Simulation summary

Task: estimate the r2SCAN+rVV10 result for the reaction O-H* + GaCl3 → O-GaCl2* + HCl at a full inhibitor layer of aniline (bound by aniline + OH* → C6H6N* + H2O; 4.2 per nm²), less one molecule per cell, on amorphous HfO2 with 6.7 OH/nm² (1.19 nm² cell) (remark: one patch of a glass that a learned potential made).
Answer: Bader charge of the reacting H atom at the transition state 0.45 e, Bader charge of the reacting Ga atom at the transition state 1.78 e and Bader charge of the reacting Cl atom at the transition state -0.51 e